Computed values

MgZn3O4 [P21/m], N substituting for O (next to 3 Mg and 3 Zn), 1 in 16 by DFT (PBEsol) -> total magnetization of the cell 1 μ_B, maximum spin magnetic moment on a single atom 0.391 μ_B
Al2C [P63/mmc], Zn substituting for Al, 1 in every 36 substituted by r2SCAN meta-GGA -> substitution energy 1.2 eV
pyrite-type PbO2 [Pa-3], Se substituting for O, 1 in every 16 substituted by MACE-MPA-0 (machine-learned potential) -> substitution energy 2.5 eV
YScSe2 [P4/mmm], neutral Se-on-Sc antisite, 32-atom cell by r2SCAN meta-GGA -> density of states within about 0.4 eV of the Fermi energy 0.505 states/eV per atom
CoNiAl12 [P-1] by BLYP -> density of states within about 0.4 eV of the Fermi energy 0.394 states/eV per atom
ScCoCuSn [F-43m], neutral Co vacancy, 32-atom cell, from the pure elements by SevenNet-0 (machine-learned potential) -> E_f -0.1 eV
Sn3Ge2Si7 [P3m1] by r2SCAN meta-GGA -> cell length a 4.077 Å, unit cell dimension c 20.00 Å
Mn4UP2 [P42/mnm], (001) surface plane, d_slab = 8.9 Å by DFT (PBEsol) (remark: doubtful) -> mean nearest-neighbour distance 2.321 Å, film thickness t from the outermost nuclear positions 7.328 Å, minimum atomic pair distance r_min 2.166 Å
GaBAs2 [P3m1], Se substituting for As (site 3 of 6), 1 in every 24 substituted by LAK (remark: doubtful: the moment doesn't fit the electron count, so bands are partly filled on this k-mesh) -> total magnetization of the cell 0.777 μ_B, maximum spin magnetic moment on a single atom 0.079 μ_B
Ba4PtAg2 [P-1], neutral Ag-on-Pt antisite, 35-atom cell by HSE06 hybrid DFT -> density of states within about 0.4 eV of the Fermi energy 0.542 states/eV per atom
RhSrKH6 [F-43m] by r2SCAN meta-GGA -> cell length a 7.732 Å
Pt5CdSi [P4/mmm] by HSE06 hybrid DFT -> calculated bandgap 0.0 eV
InMg2NaSe4 [I-42m], (100) surface plane, d_slab = 9.4 Å by HSE06 hybrid DFT -> surface energy σ 0.6 J/m2
Zn7S4Te3 [R3m], neutral Cu interstitial, 42 atoms per supercell by r2SCAN meta-GGA -> largest displacement of a host atom 0.278 Å
InGaSSe [Pmn21], (100) surface, 9.7 Å film by DFT-LDA (remark: doubtful: it includes the strain energy of another functional's geometry) -> surface energy σ 0.7 J/m2
InSbGeTe4 [R3m], atomically thin sheet, 1-layer by rev-vdW-DF2 -> electron effective mass 0.24 m₀
FeN2 [Pnnm] by r2SCAN meta-GGA (remark: doubtful: it relaxed to a cell whose proportions differ from the given one's by over 8%) -> polycrystalline longitudinal elastic wave velocity v_l 8.608 km/s, shear sound speed (polycrystalline) 5.170 km/s, Debye temperature from elastic constants 850.0 K
kesterite-type ZnCu2GeS4, Cd substituting for Ge, 1 in every 4 substituted by MACE-MPA-0 (machine-learned potential) -> substitution energy 0.4 eV
TaHf2Se3Te3 [P3m1], neutral missing Hf atom (next to 6 Te), 36 atoms per supercell by r2SCAN+D3(BJ) -> mean outward NN displacement Δr around the defect -0.059 Å, largest displacement of a host atom 0.062 Å
RuNb2Te4 [C2/m] by DFT (PBEsol) -> Debye temperature from elastic constants 290.2 K
SnBa3O [Imma], N substituting for O, 1 in every 6 substituted by HSE06 hybrid DFT -> calculated electronic gap between occupied and empty levels 0.000 eV
PdPtLa2AsP [Cm] by r2SCAN meta-GGA -> density of states within about 0.4 eV of the Fermi energy 0.321 states/eV per atom, alloy formation enthalpy from the P-6m2 parent compounds La2PtPdP2 and La2PtPdAs2 -0.778 meV per atom
PtCo2Hf3Ge3 [Amm2] by DFT (PBEsol) -> volume 15 Å³/atom
ZnAuPd6 [P4/mmm], neutral missing Pd atom (next to 2 Au, 8 Pd and 2 Zn), 32-atom host supercell, chemical potentials taken from the elemental phases by MS-PBEl (remark: doubtful: it includes the strain energy of another functional's geometry) -> E_f 1.3 eV
Zr3CAs [Cmcm], Al substituting for As, 1 in every 6 substituted by HSE06 hybrid DFT -> substitution energy 2.6 eV
Co3CuAl4 [P4/mmm], (110) surface, 8.0 Å film by DFT-LDA -> density of states within about 0.2 eV of the Fermi energy 0.643 states/eV per atom
SnRh3Sr2 [R-3m], Ca substituting for Sr, 1 in every 8 substituted by r2SCAN+SOC (remark: doubtful: it includes the strain energy of another functional's geometry) -> substitution energy -0.3 eV
AsP5, atomically thin sheet by DFT (PBEsol) (remark: doubtful) -> EA 4.2 eV
AgPt4 [I4/m], (101) surface plane, d_slab = 9.9 Å by r2SCAN meta-GGA -> mean nearest-neighbour distance 2.653 Å, film thickness t from the outermost nuclear positions 8.740 Å, minimum atomic pair distance r_min 2.599 Å
InKIBr2 [P1] by HISS+SOC -> alloy formation enthalpy from the R3 parent compounds KInI3 and KInBr3 5.292 meV per atom
TlCuZrSe3 [Cmcm], (110) surface, 7.4 Å film by r2SCAN meta-GGA -> EA 3.9 eV
Pd3AgCu2 [P4/mmm] by AM05 -> density of states within about 0.4 eV of the Fermi energy 1.092 states/eV per atom